Computed values

r²SCAN+rVV10 with HSE06 band edges predicts that the point defect V_{Zn} in Sr₂ZnSbP (P2₁/m, monoclinic) (remark: further charges may be stable) has a transition level above valence band (+2/0) of 0.01 eV, a transition level below conduction band (+2/0) of 0.99 eV, a transition level above valence band (0/-1) of 0.27 eV, a transition level below conduction band (0/-1) of 0.73 eV, a transition level above valence band (-1/-2) of 0.46 eV and a transition level below conduction band (-1/-2) of 0.54 eV.

r²SCAN+rVV10 with HSE06 band edges gives the point defect V_{O} in C₁₀H₆N₂O₄ (P-1, triclinic) (Wyck. 2i, x/a = 0.29, y/b = 0.43, z/c = 0.92) (remark: Its formation energy is below zero at every Fermi level, so either the crystal takes up this defect in bulk, or a competing phase that would limit it isn't listed) a transition level above valence band (+1/0) of 0.46 eV and a transition level below conduction band (+1/0) of 2.38 eV.

r²SCAN with HSE06 band edges predicts that Ag on Zn's site in AgZnPO4 (P21/c) (remark: further charges may be stable) has a transition level above valence band (0/-1) of 1.96 eV and a transition level below conduction band (0/-1) of 1.64 eV.

r²SCAN with HSE06 band edges gives the point defect F_{O} in calcium platinum tin oxide (Ca₂PtSnO₆) (P2₁/c, monoclinic) (Wyck. 4e, frac. coords [0.14, 0.2, 0.45]) (remark: further charges may be stable) a transition level above valence band (+1/0) of 1.94 eV and a transition level below conduction band (+1/0) of 0.81 eV.